beta-AlLi (Fd-3m, no. 227) by DFT-PBEsol (remark: not checked against measurements) → G/A (ballistic) across (001) 0.244 ×10¹⁵ S/m², G/A (ballistic) across (110) 0.244 ×10¹⁵ S/m², G/A (ballistic) across (111) 0.238 ×10¹⁵ S/m², average Sharvin conductance per unit area over all plane orientations 0.243 ×10¹⁵ S/m²
MnP-type PdSi (Pnma, no. 62) by hybrid DFT (HSE06) (remark: not checked against measurements) → G/A (ballistic) across (001) 0.455 ×10¹⁵ S/m², G/A (ballistic) across (100) 0.613 ×10¹⁵ S/m², G/A (ballistic) across (010) 0.505 ×10¹⁵ S/m², G/A (ballistic) across (110) 0.550 ×10¹⁵ S/m², G/A (ballistic) across (101) 0.582 ×10¹⁵ S/m², G/A (ballistic) across (011) 0.509 ×10¹⁵ S/m²
Rh7Lu4Ge6 (Im-3m, no. 229), r2SCAN structure by DFT-PBEsol → G/A (ballistic) across (001) 0.338 ×10¹⁵ S/m², G/A (ballistic) across (110) 0.359 ×10¹⁵ S/m², G/A (ballistic) across (111) 0.361 ×10¹⁵ S/m²
rhombohedral Ni3S2, r2SCAN structure by DFT-PBEsol → G/A (ballistic) across (0001) 0.376 ×10¹⁵ S/m², G/A (ballistic) across (10-10) 0.378 ×10¹⁵ S/m², G/A (ballistic) across (11-20) 0.380 ×10¹⁵ S/m², G/A (ballistic) across (10-11) 0.392 ×10¹⁵ S/m²
AuNaGe (Imm2, no. 44), r2SCAN structure, axes a < b < c by LAK → G/A (ballistic) across (001) 0.386 ×10¹⁵ S/m², G/A (ballistic) across (100) 0.507 ×10¹⁵ S/m², G/A (ballistic) across (010) 0.271 ×10¹⁵ S/m², G/A (ballistic) across (110) 0.448 ×10¹⁵ S/m², G/A (ballistic) across (101) 0.485 ×10¹⁵ S/m², G/A (ballistic) across (011) 0.341 ×10¹⁵ S/m²
CoMoB (Pnma, no. 62), r2SCAN structure, axes b < a < c by LAK → G/A (ballistic) across (001) 0.186 ×10¹⁵ S/m², G/A (ballistic) across (100) 0.180 ×10¹⁵ S/m², G/A (ballistic) across (010) 0.248 ×10¹⁵ S/m², G/A (ballistic) across (110) 0.232 ×10¹⁵ S/m², G/A (ballistic) across (101) 0.187 ×10¹⁵ S/m², G/A (ballistic) across (011) 0.245 ×10¹⁵ S/m²
OsZrSi (Pnma, no. 62), r2SCAN structure, axes b < a < c by DFT (r2SCAN) (remark: it has a gap, or nearly one, in some functional, so may be no metal) → G/A (ballistic) across (001) 0.0531 ×10¹⁵ S/m², G/A (ballistic) across (100) 0.0500 ×10¹⁵ S/m², G/A (ballistic) across (010) 0.0524 ×10¹⁵ S/m², G/A (ballistic) across (110) 0.0516 ×10¹⁵ S/m², G/A (ballistic) across (101) 0.0549 ×10¹⁵ S/m², G/A (ballistic) across (011) 0.0558 ×10¹⁵ S/m²
Os2Al3 (I4/mmm) by hybrid DFT (HSE06) (remark: not checked against measurements) → G/A (ballistic) across (001) 0.223 ×10¹⁵ S/m², G/A (ballistic) across (100) 0.483 ×10¹⁵ S/m², G/A (ballistic) across (110) 0.504 ×10¹⁵ S/m², G/A (ballistic) across (101) 0.475 ×10¹⁵ S/m², G/A (ballistic) across (111) 0.500 ×10¹⁵ S/m², average Sharvin conductance per unit area over all plane orientations 0.424 ×10¹⁵ S/m²
MoSi2-type Zr2Pd (I4/mmm), r2SCAN structure by LAK → G/A (ballistic) across (001) 0.521 ×10¹⁵ S/m², G/A (ballistic) across (100) 0.605 ×10¹⁵ S/m², G/A (ballistic) across (110) 0.595 ×10¹⁵ S/m², G/A (ballistic) across (101) 0.599 ×10¹⁵ S/m², G/A (ballistic) across (111) 0.592 ×10¹⁵ S/m²
C54-TiSi2, r2SCAN structure, axes a < b < c by DFT-PBEsol → G/A (ballistic) across (111) 0.640 ×10¹⁵ S/m²
BaMg2Si2 (I4/mmm), r2SCAN structure by DFT-PBEsol → G/A (ballistic) across (001) 0.172 ×10¹⁵ S/m², G/A (ballistic) across (100) 0.172 ×10¹⁵ S/m², G/A (ballistic) across (110) 0.175 ×10¹⁵ S/m², G/A (ballistic) across (101) 0.178 ×10¹⁵ S/m², G/A (ballistic) across (111) 0.178 ×10¹⁵ S/m²
Rh8Ca3B6 (Fmmm, no. 69), r2SCAN structure, axes a < b < c by hybrid DFT (HSE06) → G/A (ballistic) across (111) 0.314 ×10¹⁵ S/m²
Nb3Au2 (I4/mmm), r2SCAN structure by DFT-PBEsol → G/A (ballistic) across (001) 0.485 ×10¹⁵ S/m², G/A (ballistic) across (100) 0.685 ×10¹⁵ S/m², G/A (ballistic) across (110) 0.670 ×10¹⁵ S/m², G/A (ballistic) across (101) 0.678 ×10¹⁵ S/m², G/A (ballistic) across (111) 0.668 ×10¹⁵ S/m²
Zr3Ga5 (Cmcm), r2SCAN structure, axes b < a < c by DFT-PBEsol → G/A (ballistic) across (111) 0.318 ×10¹⁵ S/m²
B19 RhMo (Pmma, no. 51) by hybrid DFT (HSE06) (remark: not checked against measurements; the lattice has imaginary phonons at 295 K in one or more functionals) → G/A (ballistic) across (001) 0.957 ×10¹⁵ S/m², G/A (ballistic) across (100) 1.06 ×10¹⁵ S/m², G/A (ballistic) across (010) 1.28 ×10¹⁵ S/m², G/A (ballistic) across (110) 1.29 ×10¹⁵ S/m², G/A (ballistic) across (101) 1.08 ×10¹⁵ S/m², G/A (ballistic) across (011) 1.25 ×10¹⁵ S/m²
ScAgGe (P-62m), r2SCAN structure by DFT (r2SCAN) → G/A (ballistic) across (0001) 0.122 ×10¹⁵ S/m², G/A (ballistic) across (10-10) 0.0552 ×10¹⁵ S/m², G/A (ballistic) across (11-20) 0.0541 ×10¹⁵ S/m², G/A (ballistic) across (10-11) 0.107 ×10¹⁵ S/m²
CaCu5-type Cu5Y (P6/mmm, no. 191) by DFT-PBEsol (remark: not checked against measurements) → G/A (ballistic) across (0001) 0.979 ×10¹⁵ S/m², G/A (ballistic) across (10-10) 0.603 ×10¹⁵ S/m², G/A (ballistic) across (11-20) 0.634 ×10¹⁵ S/m², G/A (ballistic) across (10-11) 0.889 ×10¹⁵ S/m², average Sharvin conductance per unit area over all plane orientations 0.784 ×10¹⁵ S/m²
A15 Zr3Au (Pm-3n), r2SCAN structure by r2SCAN+SOC → G/A (ballistic) across (001) 0.486 ×10¹⁵ S/m², G/A (ballistic) across (110) 0.522 ×10¹⁵ S/m², G/A (ballistic) across (111) 0.538 ×10¹⁵ S/m²
CdPt2Sr2 (Immm, no. 71), r2SCAN structure, axes a < b < c by hybrid DFT (HSE06) → G/A (ballistic) across (111) 0.501 ×10¹⁵ S/m²
Zn5Rh8B4 (Cmmm, no. 65), r2SCAN structure, axes c < a < b by LAK → G/A (ballistic) across (111) 0.518 ×10¹⁵ S/m²
Al2NiY (Cmcm, no. 63), r2SCAN structure, axes a < c < b by LAK → G/A (ballistic) across (001) 0.300 ×10¹⁵ S/m², G/A (ballistic) across (100) 0.523 ×10¹⁵ S/m², G/A (ballistic) across (010) 0.345 ×10¹⁵ S/m², G/A (ballistic) across (110) 0.516 ×10¹⁵ S/m², G/A (ballistic) across (101) 0.483 ×10¹⁵ S/m², G/A (ballistic) across (011) 0.359 ×10¹⁵ S/m²
InNiY (P-62m, no. 189), r2SCAN structure by DFT-PBEsol → G/A (ballistic) across (0001) 0.626 ×10¹⁵ S/m², G/A (ballistic) across (10-10) 0.405 ×10¹⁵ S/m², G/A (ballistic) across (11-20) 0.407 ×10¹⁵ S/m², G/A (ballistic) across (10-11) 0.635 ×10¹⁵ S/m²
Os5Sc2B4 (Pbam, no. 55), r2SCAN structure, axes c < a < b by DFT (r2SCAN) → G/A (ballistic) across (001) 0.139 ×10¹⁵ S/m², G/A (ballistic) across (100) 0.0983 ×10¹⁵ S/m², G/A (ballistic) across (010) 0.167 ×10¹⁵ S/m², G/A (ballistic) across (110) 0.133 ×10¹⁵ S/m², G/A (ballistic) across (101) 0.135 ×10¹⁵ S/m², G/A (ballistic) across (011) 0.144 ×10¹⁵ S/m²
CaNi4Sn2 (I4/mcm), r2SCAN structure by hybrid DFT (HSE06) → G/A (ballistic) across (001) 0.597 ×10¹⁵ S/m², G/A (ballistic) across (100) 0.380 ×10¹⁵ S/m², G/A (ballistic) across (110) 0.367 ×10¹⁵ S/m², G/A (ballistic) across (101) 0.529 ×10¹⁵ S/m², G/A (ballistic) across (111) 0.483 ×10¹⁵ S/m²